Computed values

With DFT-r2SCAN, we obtain for orthorhombic Dy2O2(CO3) (space group Cmcm, #63) (remark: 4f moments left out) a net moment of 0.0 μB per atom.